First-principles data

Within r2SCAN+rVV10, the etch step (*Ge)SiCl3 + Cl(g) → *Ge• + SiCl4(g) (Cl• breaking the last Si-Ge back bond, from the Si side; once the site has reacted with 2 Cl2) on Si₀.₅Ge₀.₅(100) 2×1 with a single Cl bonded to each dimer atom (at a site where one Si atom starts bonded to Cl at 2.07, Cl at 2.07, Cl at 2.09, Cl at 2.68, Ge at 2.55 Å, 1.22 nm² cell) (remark: includes the strain of a crowded layer; one random arrangement of the alloy; other bonds change too; without the halogen atom's spin-orbit coupling) is found to have a ZPVE correction to ΔE_rxn (separated products relative to separated reactants) of 0.02 eV. Within PBEsol at r2SCAN's lattice, N on O's site next to N on O's site in α-quartz GeO2 (P3121) (charge +1, C1 symmetry) is found to have a N–N bond length at the defect of 1.357 Å. Within optB88-vdW//rev-vdW-DF2, the reaction Ru(Me-amd)2(CO)2* → Ru(Me-amd)(CO)2* + Me-amd* on Al-terminated RuAl(100) precovered with 14.9 Al per nm² (1.61 nm² cell, Me-amd: N,N'-dimethylacetamidinate) (remark: the same calculation in rev-vdW-DF2 missed its lab check on clean surfaces' barriers; the surface itself rearranges; the layer is metastable; the clean surface was searched harder than the layer; DFT didn't follow the whole path; it binds differently on the clean surface; the clean surface's value is doubtful) is found to have a change in apparent activation energy relative to the clean surface, both measured from the gas phase of -0.47 eV. polar orthorhombic (Pca21) Hf0.5Zr0.5O2 with Sc on 3.12% of the cation sites and H on 1.56% of the anion sites (stress-free, one quasi-random Zr16Hf15ScO63H cell, uniform polarization reversal with the polar and spacer layers swapping roles) was studied in r2SCAN meta-GGA (remark: not checked against measurements), where its total energy change on polarization reversal with the dopant configuration frozen equals 9.2 meV per formula unit and its Ps along c (ΔP/2) equals 51.1 μC/cm2. the gas-phase formation of PtH₂(CO)₂ and HCl from PtHCl(CO)₂ and H₂ by protonolysis was studied in ωB97X-D3(BJ), where its entropy of activation at 298 K and 1 bar (singlet pathway, from separated reactants) equals -115.0 J/(mol K) and its change in zero-point energy on going from the free reactants to the singlet transition state equals 9.9 kJ/mol. O vacancy with added N near the amorphous Al₂O₃/amorphous InGa₃Zn₂O₈ interface (0.7 Å into the amorphous Al2O3 from interface 1) was studied in HSE06 hybrid DFT (remark: one site in one model; includes a wider rearrangement of the stack; an unsure charge correction; this method missed its lab check), where its (+4/+1) charge transition level above the VBM of amorphous InGa₃Zn₂O₈ equals 1.46 eV. An O atom (bonded to 2 In and 2 Zn; 3.33 Å from the defect) at an O vacancy (charge 0; the missing O was bonded to 4 Zn; nearest metals Zn at 1.6 Å, Zn at 1.6 Å, Zn at 1.7 Å, Zn at 2.1 Å and Ga at 3.5 Å) in amorphous In-Ga-Zn oxide (In:Ga:Zn = 5:1:6) was studied in LAK on r2SCAN geometries (remark: such values missed their lab check; a learned potential made the glass), where its ¹⁷O C_Q equals -1.81 MHz. A neutral Ge atom on Ga's site in bare GaAs(001)-β2(2×4) (2.55 nm² cell) was studied in r2SCAN+rVV10, where its mean length of the Ge atom's bonds to the host (in the second atomic layer (a threefold site)) equals 2.47 Å and its mean bond length ⟨d(Ge–host)⟩ for Ge at a site in the 6th atomic layer equals 2.54 Å. Within HSE06 hybrid DFT, V_O near the interface of an amorphous Al₂O₃ layer on bixbyite In₂O₃(001) (3.1 Å into the amorphous Al2O3 from interface 2, at a site bonded to 3 Al, Fermi level at the VBM of bixbyite In2O3, against O2 molecules) (remark: one site in one model; not converged with the cell's size; a lower structure may be missing; not checked against measurements) is found to have a ΔHf (q = +2) of -1.88 eV. Within r2SCAN meta-GGA, Be on the Si site paired with Mg on the Si site in 4H-silicon carbide (4H polytype, charge -2, on the Si site with 4 C at 1.88 to 1.89 Å) (remark: such values missed their lab check; the ground state's spin is unsure) is found to have a C 1s binding energy shift relative to defect-free bulk in the initial-state approximation (single atom 1.4 Å from the defect centre) of -0.52 eV, a C 1s binding energy shift from the defect-free crystal in the initial-state approximation, for one atom 2.4 Å from the defect centre (lower value of 2 site types at this distance) of -1.55 eV, an initial-state C 1s core-level shift (CLS, binding-energy scale) from pristine bulk for one atom in the shell 2.4 Å from the defect center, higher in value of the shell's 2 site classes of -1.43 eV, a C 1s binding energy shift from the defect-free crystal in the initial-state approximation, for one atom 2.5 Å from the defect centre (lower value of 2 site types at this distance) of -1.88 eV, an initial-state C 1s core-level shift (CLS, binding-energy scale) from pristine bulk for one atom in the shell 2.5 Å from the defect center, higher in value of the shell's 2 site classes of -1.80 eV and a Si 2p binding-energy shift from the defect-free crystal in the initial-state approximation (average of 2 atoms 2.6 Å from the defect center) of -1.14 eV. Bi at the coincidence-site interface formed by Cu(111) and wurtzite-type AlN(0001) with Al termination (one solute atom per 0.72 nm², matched at 13:9 surface cells, rotated by 13.9°, AlN strained by -2.2% and -2.2%) was studied in GGA-PBEsol (remark: the same calculation in r2SCAN missed its lab check; an idealized interface, with no sites tried inside the AlN; the conductor would break within itself first), where its free-surface minus interface segregation energy per solute atom (Rice-Wang, negative = embrittling), with the solute on the Cu fracture surface equals -1.85 eV. Within harmonic transition-state theory on optB88-vdW//rev-vdW-DF2, the reaction CHCHCCH(O)CH2CHCC* → CHCHCCHO* + CH2CHCC* on Rh(100) (remark: the same calculation in rev-vdW-DF2 missed its lab check on barriers) is found to have a log10(kf/s⁻¹) at 200 °C of 8.4, a log10(kf/s⁻¹) at 300 °C of 9.4, a log10(kf/s⁻¹) at 400 °C of 10.1 and a common logarithm of the rate constant of the back reaction in s⁻¹ per site, at 300 °C and unit coverages of 0.3. Within TASK, N on O's site near the interface of amorphous HfO2 on amorphous InGa3Zn2O8 (2.3 Å into the amorphous InGa3Zn2O8 from interface 1) (remark: one site in one model; the glass itself may hold the carrier; includes a wider rearrangement of the stack; its depth differs with its charge; the same calculation in HSE06 missed its lab check) is found to have a (+5/+4) charge transition level above the VBM of amorphous InGa₃Zn₂O₈ of 0.19 eV. Within transition-state theory with Eckart tunneling on PBE0-D3(BJ)//ωB97X-D3(BJ), the gas-phase protolysis TaF4I + HI → TaF3I2 + HF (remark: the same calculation in ωB97M-V missed its lab check on rates) is found to have a log10 of the high-pressure-limit rate constant (cm³ molecule⁻¹ s⁻¹) at 100 °C of -18.2, a log10 of the high-pressure-limit rate constant (cm³ molecule⁻¹ s⁻¹) at 200 °C of -17.3, a log10 of the high-pressure-limit rate constant (cm³ molecule⁻¹ s⁻¹) at 300 °C of -16.6 and a log10 of the high-pressure-limit rate constant (cm³ molecule⁻¹ s⁻¹) at 400 °C of -16.1. Within r2SCAN-D4/SMD//B3LYP-D4 with no outer waters, the aqueous conversion of [In(C3H4N2)2(OH)(H2O)3]²⁺ (octahedral, singlet, ligand bound by 2 ring N, protonated at ring N ×2) to [In(C3H4N2)2(OH)(H2O)4]²⁺ (pentagonal bipyramidal, singlet, ligand bound by 2 ring N, protonated at ring N ×2) (balanced by liquid water; ligand, in any protonation state: imidazole) (remark: not checked against measurements) is found to have a standard free energy change ΔG° at 25 °C of 23.0 kJ/mol. One NO molecule in a-SiBCN containing 8 at.% H (Si₂₈B₂₄N₅₄C₈H₁₀ cell) (at one cell's lowest site, centred 2.62 Å from the nearest atom of the undisturbed glass, closest contact O to H 2.24 Å) was studied in PBE0-D3(BJ) on r2SCAN+rVV10 geometries (remark: not checked against measurements; the glass is a bond-switching model; the search can miss sites where the gas takes an electron or reacts; for the intact gas, which may also react with the glass; a structure isn't fully relaxed; another electronic state may be lower), where its solution energy E_sol (gas-phase reference, negative = bound) equals -0.15 eV.